Relaxed structures from a DFT study of an ordered monolayer of the phosphonic acid C11H26NO3P (R-PO(OH)2 → RPO3H* + H*, R = 11-aminoundecyl, H* on a surface anion) on bare AlN(10-10)

They can include metastable forms, forms that only their symmetry keeps from distorting, and reference structures, such as a clean host or a free molecule. Many lattices were held, and may come from another functional. Learned potentials proposed many of the starting structures, and made any amorphous part.

A slab (24 Al, 22 C, 52 H, 26 N, 6 O and 2 P atoms), relaxed in rev-vdW-DF2 with the first 24 atoms held:
132
Lattice="8.2133 4.3864 0 -2.3426 4.3864 0 0 0 48" pbc="T T F"
N 0.482 2.393 1
N 3.22 3.856 1
N 5.958 5.318 1
Al 1.306 0.851 1.201
Al 4.044 2.313 1.201
Al 6.782 3.775 1.201
Al -1.162 2.178 1.763
Al 1.576 3.64 1.763
N -2.057 3.853 1.84
Al 4.313 5.102 1.763
N 0.681 5.315 1.84
N 3.419 6.777 1.84
N -0.898 1.683 3.64
N 1.839 3.146 3.64
N 4.577 4.608 3.64
Al -0.01 0.019 3.68
Al 2.728 1.481 3.68
Al 5.466 2.944 3.68
Al 0.197 2.927 4.512
Al 2.935 4.389 4.512
N -0.699 4.605 4.535
Al 5.672 5.851 4.512
N 2.039 6.067 4.535
N 4.776 7.529 4.535
Al 1.368 0.742 6.347
Al 4.11 2.208 6.349
N 0.468 2.415 6.332
Al 6.822 3.668 6.346
N 3.205 3.876 6.326
N 5.94 5.348 6.317
Al 1.571 3.66 7.212
N -2.073 3.881 7.246
Al 7.027 6.582 7.224
Al 4.295 5.124 7.272
N 0.676 5.333 7.267
N 3.398 6.807 7.257
N -0.899 1.698 9.04
N 1.788 3.069 9.024
Al 8.184 4.421 9.024
N 4.596 4.635 9.014
Al 5.422 3.012 9.053
Al 0.45 5.846 9.076
H 2.465 3.715 9.465
H 2.768 5.341 9.839
N -0.701 4.601 9.904
Al 5.631 5.836 9.893
N 4.789 7.527 9.905
Al 0.145 2.919 9.951
N 2.07 6.098 10.016
H -0.85 4.897 10.882
H 4.633 7.834 10.878
O 6.045 5.412 11.596
O 0.278 2.561 11.702
Al 2.02 6.225 11.925
O 2.729 2.724 11.979
O 3.643 5.419 12.315
P 1.405 3.183 12.575
O 1.207 4.714 12.639
P 5.021 4.876 12.631
O 5.103 3.341 12.662
H 1.294 1.44 14.162
H 7.536 4.54 14.223
H 5.886 6.465 14.187
C 1.271 2.542 14.252
C 5.554 5.417 14.273
H 3.38 2.931 14.55
H 0.292 2.827 14.676
H 6.281 3.479 14.862
C 6.641 4.521 14.875
H 4.655 5.412 14.919
C 2.441 3.024 15.124
H 2.323 4.103 15.345
H 0.215 5.535 16.182
H -0.785 1.546 16.33
H -1.594 3.93 16.257
C 7.032 4.901 16.303
C 2.594 2.23 16.421
H 2.405 6.737 16.447
H 6.124 4.907 16.939
H 5.311 7.297 16.865
C 5.715 8.326 16.9
H 1.737 2.425 17.094
C 3.907 2.524 17.148
H 3.956 3.596 17.424
H 1.626 4.981 18.118
H -0.161 3.311 18.242
C -2.091 4.275 18.334
H 3.922 5.992 18.311
H 0.646 0.92 18.374
C 1.763 6.047 18.393
C -1.051 3.314 18.905
H 6.763 6.67 18.879
H 7.565 4.269 18.981
H 3.31 1.886 19.13
C 3.13 6.217 19.053
H 3.275 7.277 19.339
H 3.133 4.27 19.996
H 1.314 2.69 20.213
H 5.474 5.17 20.155
C -0.612 3.657 20.327
C 3.319 5.326 20.28
H -0.213 4.687 20.351
H 0.033 1.666 20.869
C 0.434 2.696 20.887
C 4.706 5.438 20.909
H -1.499 3.66 20.992
H 2.553 5.576 21.039
H 4.903 6.494 21.178
H 4.655 3.505 21.88
H 7.023 4.326 21.985
C 4.88 4.556 22.145
H 2.823 2.066 22.151
C 0.894 3.04 22.303
H 1.285 4.073 22.329
C 6.28 4.635 22.748
H 1.545 1.054 22.849
C 1.954 2.08 22.836
H 4.129 4.848 22.904
H 0.019 3.024 22.984
H 6.528 5.682 23.007
H 3.793 7.113 23.75
H 6.14 7.883 23.798
C 6.452 3.764 23.987
C 2.443 2.435 24.235
H 2.862 3.456 24.231
N 5.488 8.251 24.498
N 1.164 5.896 24.657
H 5.77 4.122 24.781
H 0.782 4.952 24.765
H 1.569 2.442 24.924
H 5.607 7.667 25.33
H 1.534 6.167 25.572

A slab (24 Al, 22 C, 52 H, 26 N, 6 O and 2 P atoms), relaxed in rev-vdW-DF2 with the first 24 atoms held:
132
Lattice="8.2133 4.3864 0 -2.3426 4.3864 0 0 0 48" pbc="T T F"
N 0.482 2.393 1
N 3.22 3.856 1
N 5.958 5.318 1
Al 1.306 0.851 1.201
Al 4.044 2.313 1.201
Al 6.782 3.775 1.201
Al -1.162 2.178 1.763
Al 1.576 3.64 1.763
N -2.057 3.853 1.84
Al 4.313 5.102 1.763
N 0.681 5.315 1.84
N 3.419 6.777 1.84
N -0.898 1.683 3.64
N 1.839 3.146 3.64
N 4.577 4.608 3.64
Al -0.01 0.019 3.68
Al 2.728 1.481 3.68
Al 5.466 2.944 3.68
Al 0.197 2.927 4.512
Al 2.935 4.389 4.512
N -0.699 4.605 4.535
Al 5.672 5.851 4.512
N 2.039 6.067 4.535
N 4.776 7.529 4.535
Al 1.367 0.749 6.347
N 0.459 2.417 6.336
Al 6.835 3.661 6.348
N 3.2 3.879 6.327
N 5.952 5.342 6.33
Al 4.102 2.206 6.353
Al 1.548 3.679 7.212
N -2.067 3.88 7.238
Al 4.297 5.133 7.206
N 0.661 5.353 7.262
Al 7.033 6.584 7.253
N 3.406 6.8 7.25
N 1.755 3.104 9.007
Al 8.197 4.402 9.022
N 4.67 4.606 8.974
Al 2.798 1.504 9.094
N 7.311 6.06 9.089
Al 3.104 7.256 9.095
H 2.21 3.895 9.501
H 3.783 4.624 9.505
N -0.715 4.619 9.894
N 4.818 7.482 9.863
Al 0.147 2.951 9.96
Al 5.673 5.819 9.99
N 2.025 6.1 9.986
H -0.906 4.868 10.88
H 4.861 7.777 10.869
O 0.453 2.771 11.695
O 5.587 5.259 11.657
Al 1.987 6.109 11.797
O 2.254 4.45 12.44
O 2.69 1.965 12.469
O 5.299 8.397 12.511
O 5.318 2.933 12.621
P 1.628 3.059 12.663
P 6.168 4.249 12.712
H -0.901 3.9 14.141
H 3.888 5.762 14.066
C 1.008 2.877 14.334
C 5.865 4.953 14.345
H 6.368 5.937 14.334
H 0.593 1.853 14.366
H 3.905 4.127 14.742
C -0.023 3.902 14.815
H 0.416 4.914 14.761
C 4.411 5.109 14.781
H 1.898 2.882 14.991
H 6.419 4.305 15.051
H 2.369 6.646 15.866
H -0.001 0.25 16.164
C 4.287 5.7 16.184
H 4.856 6.65 16.231
H -0.885 2.577 16.294
C -0.454 3.595 16.253
H 2.263 5.018 16.549
C 2.841 5.963 16.6
H 1.319 1.217 16.824
C -1.46 4.588 16.829
H 0.442 3.563 16.907
H 4.766 5.024 16.921
H 3.15 3.129 17.7
C 2.723 6.555 18.003
H 5.65 3.107 18.052
H 6.731 5.247 18.134
C -1.916 4.237 18.246
H 5.88 7.599 18.254
C 3.627 2.447 18.433
H 0.7 5.893 18.397
H 3.196 5.867 18.732
H -0.19 1.846 18.814
C 7.606 5.209 18.813
H -1.035 4.205 18.92
H 1.602 3.999 19.511
C 3.521 3.056 19.83
H 4.103 3.997 19.864
H 5.248 5.902 20.127
H 1.503 2.389 20.231
H 6.701 3.828 20.212
C 7.137 4.845 20.222
C 2.082 3.333 20.257
H 4.001 2.377 20.564
C 6.123 5.829 20.804
H 6.562 6.843 20.821
H -0.202 0.396 20.899
H 0.049 4.906 21.276
C 1.958 3.965 21.644
H 2.535 4.909 21.67
H -0.08 3.299 21.991
C 0.506 4.236 22.031
H 5.118 4.483 22.161
C 5.652 5.453 22.21
H 3.902 6.729 22.171
H 2.431 3.302 22.395
C 4.752 6.509 22.849
H 6.527 5.275 22.862
H 0.897 1.459 23.039
H 5.31 7.454 22.972
C 0.328 4.857 23.412
H 0.974 5.761 23.491
N 1.248 0.727 23.662
H 3.627 5.139 24.085
H 5.002 3.065 24.188
H 0.687 4.15 24.183
C 4.205 6.084 24.207
H 1.078 1.041 24.62
N 3.423 7.172 24.811
H 5.046 5.849 24.883
H 2.997 6.877 25.692

A slab (24 Al, 22 C, 52 H, 26 N, 6 O and 2 P atoms), relaxed in rev-vdW-DF2 with the first 24 atoms held:
132
Lattice="8.2133 4.3864 0 -2.3426 4.3864 0 0 0 48" pbc="T T F"
N 0.482 2.393 1
N 3.22 3.856 1
N 5.958 5.318 1
Al 1.306 0.851 1.201
Al 4.044 2.313 1.201
Al 6.782 3.775 1.201
Al -1.162 2.178 1.763
Al 1.576 3.64 1.763
N -2.057 3.853 1.84
Al 4.313 5.102 1.763
N 0.681 5.315 1.84
N 3.419 6.777 1.84
N -0.898 1.683 3.64
N 1.839 3.146 3.64
N 4.577 4.608 3.64
Al -0.01 0.019 3.68
Al 2.728 1.481 3.68
Al 5.466 2.944 3.68
Al 0.197 2.927 4.512
Al 2.935 4.389 4.512
N -0.699 4.605 4.535
Al 5.672 5.851 4.512
N 2.039 6.067 4.535
N 4.776 7.529 4.535
Al 1.364 0.743 6.35
Al 4.094 2.203 6.342
N 0.468 2.42 6.342
Al 6.843 3.67 6.339
N 3.196 3.875 6.323
N 5.954 5.348 6.328
Al 4.298 5.125 7.206
N 3.405 6.801 7.22
Al -1.172 2.201 7.256
Al 1.563 3.665 7.252
N -2.072 3.881 7.258
N 0.663 5.345 7.267
Al 5.462 2.949 9.01
N 4.572 4.604 8.982
Al 2.724 1.493 9.071
N -0.898 1.688 9.081
N 1.839 3.156 9.066
Al 8.198 4.409 9.057
Al 2.956 4.406 9.942
N -0.692 4.584 9.916
Al 5.639 5.837 9.926
N 2.05 6.06 9.886
N 4.778 7.513 9.877
Al 0.21 2.926 9.983
H -0.92 4.794 10.909
H 2.055 6.37 10.885
H 4.578 7.723 10.879
O 3.357 4.139 11.626
O 5.627 5.315 11.591
O 0.569 2.578 11.67
O 5.419 2.899 12.38
P 4.757 4.25 12.366
O 0.304 0.234 12.642
P 0.364 1.711 12.958
H -1.338 3.128 13.26
H 2.663 1.771 13.54
O -0.926 2.304 13.673
C 4.411 4.957 13.992
H 3.357 5.277 13.96
C 1.736 2.012 14.095
H 5.011 5.875 14.082
H 1.775 3.088 14.34
H 4.401 2.968 14.846
H 6.81 3.694 14.757
C 4.696 3.988 15.14
H -0.907 4.476 15.059
C 1.62 1.135 15.359
C 6.15 3.958 15.605
H 1.416 5.356 15.609
H 0.735 1.447 15.945
H 6.455 4.97 15.932
H 4.058 4.256 16.002
C 0.529 5.563 16.24
H 3.723 6.336 16.377
H 3.019 2.196 16.641
H 6.123 7.098 16.622
C 3.974 7.347 16.746
H 0.362 3.54 16.993
C 0.512 4.561 17.396
C 5.355 7.317 17.39
H 5.565 3.179 17.532
H 2.663 4.447 17.549
H 5.599 8.321 17.788
H -0.359 4.757 18.051
H 5.22 5.282 18.101
C 1.798 4.599 18.223
H -0.628 1.673 18.526
C 5.433 6.286 18.514
H 1.932 5.611 18.652
H 1.699 2.55 18.912
C 6.769 6.257 19.249
H 4.622 6.483 19.244
C 1.859 3.559 19.341
H 4.017 3.405 19.399
H -1.235 2.872 19.672
H 6.616 4.212 19.934
H 1.022 3.72 20.048
C 3.182 3.575 20.108
H 0.747 0.611 20.424
C 6.811 5.214 20.363
H 3.353 4.584 20.53
H 0.719 5.917 20.806
C -0.083 0.802 21.132
H 5.977 5.401 21.069
C 3.252 2.536 21.227
H 3.061 6.721 21.234
H 0.117 1.802 21.561
H 5.612 7.528 21.806
C 4.592 2.527 21.963
H 2.434 2.716 21.952
C 5.819 8.525 22.242
H -0.243 3.95 22.254
H 4.798 3.535 22.371
H 2.125 4.871 22.681
C -1.059 4.087 22.99
H 7.345 4.327 22.966
H 4.484 5.74 23.01
C 2.332 5.879 23.087
H -0.87 5.062 23.473
H 7.033 6.517 23.628
C 3.699 5.87 23.779
H 1.54 6.065 23.839
N -0.926 3.045 24.013
H 3.884 6.856 24.24
H 3.691 3.919 24.434
H -1.573 3.218 24.787
N 3.908 4.847 24.808
H 3.267 4.996 25.592

A slab (16 Al, 11 C, 26 H, 17 N, 3 O and 1 P atoms), relaxed in rev-vdW-DF2 with the first 16 atoms held:
74
Lattice="5.4756 2.9243 0 -2.3426 4.3864 0 0 0 48" pbc="T T F"
N 0.482 2.393 1
N 3.22 3.856 1
Al 1.306 0.851 1.201
Al 4.044 2.313 1.201
Al -1.162 2.178 1.763
Al 1.576 3.64 1.763
N -2.057 3.853 1.84
N 0.681 5.315 1.84
N -0.898 1.683 3.64
N 1.839 3.146 3.64
Al -0.01 0.019 3.68
Al 2.728 1.481 3.68
Al 0.197 2.927 4.512
Al 2.935 4.389 4.512
N -0.699 4.605 4.535
N 2.039 6.067 4.535
Al 1.369 0.747 6.344
Al 4.095 2.203 6.344
N 0.477 2.424 6.331
N 3.197 3.877 6.331
Al -1.174 2.2 7.217
N -2.069 3.877 7.224
Al 1.563 3.664 7.262
N 0.664 5.347 7.269
Al -0.011 0.023 9.012
N -0.897 1.681 8.999
Al 2.723 1.493 9.077
N 1.835 3.155 9.091
N -0.698 4.586 9.89
N 2.052 6.058 9.889
Al 0.172 2.914 9.954
Al 2.959 4.406 9.954
H -0.95 4.771 10.885
H 2.049 6.367 10.887
O 0.184 2.39 11.63
O 3.379 4.133 11.637
P 4.777 4.229 12.374
O 3.126 7.277 12.352
H -1.203 3.06 13.838
C -1.019 1.985 14.005
H 3.386 2.176 14.232
H 2.358 4.416 14.171
H -0.077 1.871 14.57
C 3.282 4.282 14.761
C 3.444 2.809 15.138
H 4.454 2.64 15.558
H -0.037 4.671 15.616
H 3.138 4.868 15.687
H 1.385 2.643 15.763
C 2.385 2.381 16.153
C 0.069 5.289 16.53
H 1.06 5.035 16.954
H 0.327 0.698 17.075
H 2.504 2.988 17.073
H -0.961 2.781 17.172
C -1.022 4.914 17.533
C -0.933 3.475 18.034
H 1.367 1.216 18.399
H 0.049 3.313 18.517
H 2.448 6.16 18.521
H 3.618 3.906 18.687
C 3.431 6.03 19.016
C 3.555 4.603 19.545
H -2.035 3.817 19.864
H 1.431 4.315 19.913
H 2.542 2.078 19.988
H 4.509 4.508 20.095
C 2.392 4.177 20.442
C 2.5 2.723 20.882
H 2.352 4.831 21.336
H 3.463 2.577 21.415
N 1.325 2.309 21.667
H 1.373 1.309 21.881
H 1.306 2.803 22.564

A slab (16 Al, 11 C, 26 H, 17 N, 3 O and 1 P atoms), relaxed in rev-vdW-DF2 with the first 16 atoms held:
74
Lattice="-5.0804 2.9243 0 -0.3952 -5.8486 0 0 0 48" pbc="T T F"
N -4.994 -0.531 1
N -2.256 0.931 1
Al -4.17 -2.074 1.201
Al -1.432 -0.612 1.201
Al -1.557 -3.671 1.763
N -2.452 -1.996 1.84
Al -3.9 0.716 1.763
N -4.794 2.39 1.84
N -1.293 -4.165 3.64
N -3.636 0.221 3.64
Al -0.405 -5.829 3.68
Al -2.747 -1.443 3.68
Al -2.936 -4.384 4.512
Al -0.198 -2.921 4.512
N -3.832 -2.706 4.535
N -1.094 -1.244 4.535
Al -4.112 -2.18 6.345
Al -1.376 -0.717 6.345
N -5.009 -0.507 6.33
N -2.267 0.959 6.333
N -2.46 -1.977 7.24
Al -3.918 0.745 7.224
Al -1.564 -3.654 7.254
N -4.815 2.429 7.259
Al -2.747 -1.433 9.024
N -3.64 0.225 9.001
Al -0.409 -5.82 9.069
N -1.293 -4.158 9.087
N -3.818 -2.711 9.893
N -1.09 -1.262 9.901
Al -2.562 1.458 9.943
Al -5.255 0.012 9.97
H -3.862 -2.415 10.89
H -1.325 -1.06 10.897
O -4.806 -0.296 11.644
O -2.565 0.923 11.604
P -3.419 -0.147 12.399
O -2.694 -1.462 12.463
H -2.649 -3.683 13.685
H -4.649 1.307 13.814
C -3.771 0.654 13.979
C -2.577 1.48 14.485
H -4.077 -0.127 14.698
H -1.72 0.81 14.694
H -1.954 -1.937 15.19
H -4.216 -2.949 15.537
C -3.294 -3.536 15.725
C -2.151 -2.579 16.07
H -1.223 -3.164 16.235
H -3.123 1.657 16.59
H -1.101 -0.081 16.74
H -3.351 -1.127 17.141
C -2.418 -1.706 17.296
C -1.271 -0.746 17.609
H -0.333 -1.324 17.73
H -2.609 -2.352 18.177
H -0.58 -4.127 18.287
H -2.44 0.685 18.74
C -1.503 0.106 18.858
C -0.743 -4.789 19.16
H -4.892 -2.447 19.291
H -1.665 -0.561 19.728
H -4.818 0.661 19.766
H -1.925 -3.384 20.316
C -0.965 -3.931 20.406
C -4.91 -0.011 20.639
H -3.954 -0.565 20.709
H -1.054 -4.6 21.285
H -0.981 -1.564 21.849
C -5.085 0.841 21.89
H -3.107 1.432 21.896
N -4.032 1.866 21.965
H -5.118 0.173 22.779
H -4.458 -3.482 22.856

A slab (16 Al, 11 C, 26 H, 17 N, 3 O and 1 P atoms), relaxed in rev-vdW-DF2 with the first 16 atoms held:
74
Lattice="5.4756 2.9243 0 -2.3426 4.3864 0 0 0 48" pbc="T T F"
N 0.482 2.393 1
N 3.22 3.856 1
Al 1.306 0.851 1.201
Al 4.044 2.313 1.201
Al -1.162 2.178 1.763
Al 1.576 3.64 1.763
N -2.057 3.853 1.84
N 0.681 5.315 1.84
N -0.898 1.683 3.64
N 1.839 3.146 3.64
Al -0.01 0.019 3.68
Al 2.728 1.481 3.68
Al 0.197 2.927 4.512
Al 2.935 4.389 4.512
N -0.699 4.605 4.535
N 2.039 6.067 4.535
Al 1.368 0.746 6.343
Al 4.094 2.202 6.344
N 0.476 2.424 6.331
N 3.196 3.876 6.331
Al -1.175 2.2 7.216
N -2.07 3.876 7.224
Al 1.562 3.664 7.261
N 0.663 5.346 7.269
Al 5.463 2.946 9.012
N 4.577 4.605 8.998
Al 2.721 1.492 9.076
N 1.833 3.154 9.091
N -0.7 4.585 9.891
N 2.051 6.057 9.89
Al 0.17 2.912 9.955
Al 2.957 4.405 9.952
H -0.951 4.77 10.887
H 2.043 6.365 10.887
O 0.181 2.387 11.63
O 3.378 4.128 11.634
P 4.772 4.229 12.378
O 3.125 7.28 12.371
H -1.153 3.081 13.833
C -1.031 1.998 14.001
H 2.318 4.543 14.098
H 3.182 2.246 14.228
H -0.114 1.831 14.593
C 3.213 4.366 14.721
C 3.279 2.891 15.122
H 4.272 2.664 15.557
H 3.07 4.97 15.636
H 1.212 2.916 15.738
H -0.455 4.861 15.653
C 2.184 2.569 16.138
C 2.064 1.104 16.549
H 2.356 3.18 17.046
H 0.681 5.145 16.983
H -0.027 1.183 17.1
H -1.625 3.145 17.257
C 0.938 0.89 17.561
C -1.518 3.853 18.102
H 1.081 1.587 18.411
H 4.187 2.495 18.544
H -0.577 3.574 18.614
H 2.575 4.469 18.787
C 2.783 6.604 19.064
C 2.651 5.189 19.625
H 5.237 2.93 19.904
H 0.514 5.286 20.009
H 3.577 4.932 20.173
H 1.181 2.896 20.253
C 1.442 5.019 20.546
C 1.304 3.604 21.092
H 1.528 5.729 21.392
H 2.248 3.319 21.603
N 0.114 3.479 21.95
H 0.01 2.514 22.276
H 0.222 4.061 22.785

A slab (40 Al, 22 C, 52 H, 42 N, 6 O and 2 P atoms), relaxed in rev-vdW-DF2 with the first 40 atoms held:
164
Lattice="-13.2937 -1.4621 0 -0.3952 -5.8486 0 0 0 48" pbc="T T F"
N -5.389 -6.379 1
N -13.207 -4.917 1
N -2.651 -4.917 1
N -10.469 -3.455 1
N -7.731 -1.993 1
Al -12.383 -6.46 1.201
Al -9.645 -4.998 1.201
Al -6.907 -3.536 1.201
Al -4.17 -2.074 1.201
Al -1.432 -0.612 1.201
N -10.665 -6.383 1.84
Al -4.295 -5.133 1.763
N -7.927 -4.92 1.84
Al -12.113 -3.671 1.763
Al -1.557 -3.671 1.763
N -5.19 -3.458 1.84
Al -9.376 -2.209 1.763
N -13.008 -1.996 1.84
N -2.452 -1.996 1.84
Al -6.638 -0.747 1.763
N -4.031 -5.627 3.64
N -11.849 -4.165 3.64
N -1.293 -4.165 3.64
N -9.112 -2.703 3.64
N -6.374 -1.241 3.64
Al -10.961 -5.829 3.68
Al -0.405 -5.829 3.68
Al -8.223 -4.367 3.68
Al -5.485 -2.905 3.68
Al -2.747 -1.443 3.68
N -12.045 -7.092 4.535
Al -5.674 -5.846 4.512
N -9.308 -5.63 4.535
Al -2.936 -4.384 4.512
N -6.57 -4.168 4.535
Al -10.754 -2.921 4.512
Al -0.198 -2.921 4.512
N -3.832 -2.706 4.535
Al -8.017 -1.459 4.512
N -1.094 -1.244 4.535
Al -12.332 -6.565 6.344
N -5.394 -6.358 6.324
N -13.232 -4.893 6.333
N -2.654 -4.891 6.331
Al -6.851 -3.636 6.341
N -10.483 -3.44 6.326
Al -4.1 -2.183 6.343
N -7.749 -1.961 6.343
Al -1.373 -0.724 6.346
Al -9.587 -5.117 6.356
Al -7.038 -6.554 7.216
N -10.695 -6.367 7.239
Al -4.3 -5.105 7.213
N -7.926 -4.879 7.245
Al -12.13 -3.649 7.228
N -5.2 -3.428 7.235
Al -9.41 -2.19 7.23
Al -1.563 -3.658 7.268
N -13.031 -1.964 7.253
N -2.459 -1.978 7.263
N -4.027 -5.618 8.993
N -11.857 -4.158 9.002
Al -5.476 -2.922 9.03
N -6.355 -1.256 9.049
Al -10.938 -5.811 9.071
Al -0.397 -5.833 9.058
Al -8.25 -4.395 9.085
N -1.294 -4.168 9.112
N -9.121 -2.724 9.066
Al -2.748 -1.429 9.054
Al -8.086 -1.343 9.697
N -12.031 -7.115 9.899
Al -5.656 -5.844 9.913
N -9.305 -5.644 9.864
N -6.561 -4.179 9.892
N -3.824 -2.715 9.901
N -1.088 -1.26 9.93
Al -13.453 -4.385 9.98
Al -2.957 -4.401 9.978
Al -10.766 -2.961 9.971
H -12.195 -6.831 10.884
H -6.574 -3.939 10.906
H -4.047 -2.46 10.884
H -1.213 -0.958 10.916
O -5.247 -6.214 11.578
O -3.025 -4.985 11.649
O -12.927 -4.726 11.625
O -10.729 -3.438 11.655
P -4.416 -5.143 12.425
P -12.005 -3.788 12.538
O -5.147 -3.834 12.52
H -10.786 -6.574 12.641
O -12.726 -2.566 13.004
H -3.143 -2.008 12.969
H -9.459 -5.471 13.06
C -10.376 -5.946 13.452
H -8.913 -2.723 13.59
H -1.757 -1.066 13.576
C -11.397 -4.869 13.845
C -2.788 -1.383 13.809
C -4.087 -6.001 13.957
H -7.643 -1.606 14.133
H -1.833 -3.952 14.161
H -5.085 -6.288 14.332
H -12.294 -5.349 14.271
C -8.606 -2.068 14.429
H -10.98 -4.208 14.627
C -10.061 -6.835 14.657
H -3.669 -5.279 14.677
H -7.652 -4.719 14.774
H -0.743 -2.829 14.969
H -10.607 -1.474 14.978
C -1.727 -3.323 15.068
C -2.801 -2.238 15.078
H -3.804 -2.691 15.201
H -6.39 -3.625 15.347
H -0.38 -0.049 15.344
H -9.738 -6.194 15.502
C -7.385 -4.038 15.608
C -8.409 -2.906 15.697
H -9.388 -3.337 15.99
H -2.649 -1.586 15.959
H -6.102 -0.802 16.08
H -12.957 -6.283 16.183
C -0.658 -5.299 16.268
C -1.727 -4.207 16.317
H -2.725 -4.663 16.465
H -12.546 -3.472 16.475
H -8.12 -2.23 16.527
H -5.273 -5.544 16.741
C -6.282 -5.96 16.921
C -7.308 -4.828 16.917
H -8.305 -5.247 17.151
H -1.562 -3.569 17.208
H -11.452 -2.343 17.27
C -12.415 -2.875 17.398
H -5.117 -2.746 17.352
H -11.305 -5.378 17.482
C -0.248 -0.382 17.482
H -1.223 -0.9 17.57
H -7.077 -4.132 17.747
H -3.863 -1.679 18.006
C -4.881 -2.071 18.196
C -5.869 -0.906 18.228
H -0.531 -5.634 18.409
C -11.176 -4.835 18.44
H -10.205 -4.311 18.367
H -6.887 -1.279 18.447
H -9.77 -1.485 18.481
C -12.31 -3.82 18.595
H -13.271 -4.355 18.726
H -6 -6.068 19.054
H -3.034 -3.757 19.072
N -9.999 -6.799 19.339
N -3.977 -4.057 19.334
H -12.158 -3.231 19.521
C -4.862 -2.891 19.48
C -11.099 -5.854 19.573
H -12.092 -6.343 19.684
H -5.881 -3.267 19.691
H -9.533 -1.631 20.099
H -3.892 -4.568 20.216
H -4.587 -2.226 20.328
H -10.897 -5.331 20.525

A slab (40 Al, 22 C, 52 H, 42 N, 6 O and 2 P atoms), relaxed in rev-vdW-DF2 with the first 40 atoms held:
164
Lattice="-13.2937 -1.4621 0 -0.3952 -5.8486 0 0 0 48" pbc="T T F"
N -5.389 -6.379 1
N -13.207 -4.917 1
N -2.651 -4.917 1
N -10.469 -3.455 1
N -7.731 -1.993 1
Al -12.383 -6.46 1.201
Al -9.645 -4.998 1.201
Al -6.907 -3.536 1.201
Al -4.17 -2.074 1.201
Al -1.432 -0.612 1.201
N -10.665 -6.383 1.84
Al -4.295 -5.133 1.763
N -7.927 -4.92 1.84
Al -12.113 -3.671 1.763
Al -1.557 -3.671 1.763
N -5.19 -3.458 1.84
Al -9.376 -2.209 1.763
N -13.008 -1.996 1.84
N -2.452 -1.996 1.84
Al -6.638 -0.747 1.763
N -4.031 -5.627 3.64
N -11.849 -4.165 3.64
N -1.293 -4.165 3.64
N -9.112 -2.703 3.64
N -6.374 -1.241 3.64
Al -10.961 -5.829 3.68
Al -0.405 -5.829 3.68
Al -8.223 -4.367 3.68
Al -5.485 -2.905 3.68
Al -2.747 -1.443 3.68
N -12.045 -7.092 4.535
Al -5.674 -5.846 4.512
N -9.308 -5.63 4.535
Al -2.936 -4.384 4.512
N -6.57 -4.168 4.535
Al -10.754 -2.921 4.512
Al -0.198 -2.921 4.512
N -3.832 -2.706 4.535
Al -8.017 -1.459 4.512
N -1.094 -1.244 4.535
Al -12.328 -6.564 6.346
N -5.402 -6.356 6.346
Al -9.593 -5.108 6.344
N -13.209 -4.886 6.331
N -2.657 -4.878 6.321
Al -6.85 -3.658 6.341
N -10.489 -3.436 6.335
N -7.753 -1.984 6.322
Al -1.366 -0.706 6.34
Al -4.107 -2.187 6.358
Al -4.288 -5.095 7.226
N -7.938 -4.918 7.245
Al -1.572 -3.618 7.224
N -5.223 -3.442 7.247
Al -9.397 -2.189 7.226
N -2.456 -1.938 7.23
Al -6.66 -0.753 7.218
N -10.681 -6.352 7.26
Al -12.127 -3.648 7.265
N -13.015 -1.969 7.253
Al -0.428 -5.798 9.038
Al -8.22 -4.379 9.031
N -1.3 -4.136 8.996
N -9.108 -2.72 9.007
Al -10.97 -5.819 9.058
N -3.989 -5.593 9.057
N -11.847 -4.158 9.104
Al -5.431 -2.934 9.091
Al -2.753 -1.457 9.066
N -6.406 -1.295 9.052
Al -5.646 -5.901 9.744
N -12.042 -7.109 9.904
N -9.299 -5.651 9.897
N -6.536 -4.272 9.93
N -3.846 -2.641 9.886
Al -8.053 -1.479 9.945
N -1.066 -1.252 9.91
Al -2.953 -4.243 9.963
Al -10.73 -2.911 9.979
Al -0.222 -2.941 9.976
H -12.227 -6.787 10.873
H -9.338 -5.352 10.894
H -6.786 -4.069 10.924
H -1.259 -0.891 10.862
O -13.469 -5.112 11.587
O -2.465 -4.791 11.568
O -10.244 -3.176 11.649
O -7.971 -2.002 11.608
H -2.311 -2.052 12.283
O -8.15 -4.393 12.438
P -8.849 -3.063 12.403
P -1.353 -4.186 12.541
H -10.178 -6.245 13.02
C -2.043 -2.646 13.176
H -4.178 -0.904 13.354
O -0.883 -5.201 13.517
H -4.054 -3.366 13.603
H -11.148 -1.401 13.571
H -1.228 -2.097 13.679
C -10.531 -6.9 13.84
C -9.194 -2.261 13.975
H -11.523 -4.357 14.129
C -3.277 -2.733 14.072
C -3.826 -1.324 14.321
H -8.21 -1.956 14.378
H -2.994 -0.667 14.641
H -6.32 -5.292 14.651
H -9.613 -3.017 14.66
H -12.665 -5.492 14.843
C -11.701 -4.987 15.026
H -3.015 -3.217 15.029
H -5.787 -1.907 15.046
C -10.614 -6.059 15.119
H -12.987 -2.577 15.215
H -9.625 -5.602 15.322
C -4.946 -1.254 15.353
C -5.841 -5.674 15.575
H -4.97 -5.018 15.767
H -10.834 -6.722 15.979
H -7.712 -3.709 16.072
H -0.665 -2.308 16.09
H -1.488 -5.149 16.224
C -13.04 -3.154 16.158
C -11.833 -4.09 16.258
H -4.576 -1.653 16.316
H -10.91 -3.493 16.405
H -7.704 -6.191 16.556
C -6.818 -5.555 16.745
C -7.27 -4.119 17
C -1.519 -5.666 17.203
H -11.929 -4.719 17.166
H -6.385 -3.487 17.211
H -2.761 -3.162 17.21
H -2.037 -0.445 17.195
C -13.182 -2.174 17.323
H -9.077 -2.11 17.418
H -12.277 -1.536 17.371
H -6.335 -5.961 17.655
H -9.172 -4.602 17.906
H -3.76 -4.3 18.131
C -8.284 -3.984 18.136
C -2.829 -3.699 18.173
C -1.63 -4.634 18.327
H -13.214 -2.736 18.279
H -0.702 -4.031 18.368
C -8.726 -2.54 18.376
H -10.925 -6.346 18.643
H -7.852 -1.928 18.672
H -4.947 -2.281 19.03
H -7.856 -4.403 19.068
H -10.714 -2.991 19.109
N -4.067 -1.757 19.051
H -1.695 -5.158 19.302
C -2.938 -2.669 19.293
H -2.017 -2.06 19.32
C -9.836 -2.395 19.418
C -10.658 -6.786 19.622
H -4.151 -1.071 19.805
H -9.798 -6.198 19.989
H -12.622 -7.028 20.177
H -2.997 -3.199 20.268
H -9.503 -2.817 20.386
N -11.785 -6.555 20.531
H -11.59 -6.962 21.449
